Simulation summary

Ga4Al3As3Sb4 (R3m) by r2SCAN => volume per atom 26.4 Å³ per atom